First-principles data

r²SCAN run on Ru₂Si₃ in P6₃/mmc, No. 194 (remark: without LO-TO splitting) finished: ω_max(Γ) = 390 cm⁻¹
PBEsol run on BaZnO2 in P3121, -2% uniaxial strain along [1-100] finished: softest optical mode frequency at q = 0 (negative if unstable) = 68.52 cm⁻¹
PBEsol run on Al₆PAs₄Sb in P3m1, No. 156, lattice parameters set to Ga₆PAs₄Sb values (remark: without LO-TO splitting) finished: ω_max(Γ) = 430 cm⁻¹
PBEsol run on Cd₃Mg₄S₆Se in R3m, No. 160 finished: V/N = 24.0 Å³ per atom
PBEsol run on Cs₂AuScH₆ in Cm, No. 8 finished: me* = 1.19 m₀
PBEsol run on K₂CdPbO₄ in P2/m, No. 10 finished: softest optical mode frequency at q = 0 (negative if unstable) = 80.95 cm⁻¹
HSE06 run on TaRhCo in P6₃/mmc, No. 194 (remark: without LO-TO splitting) finished: ω_max(Γ) = 249 cm⁻¹
r²SCAN run on SnPb₂SiO₈ in C2/m, No. 12 finished: average distance from the Pb site to its 6 nearest neighbors = 2.151 angstrom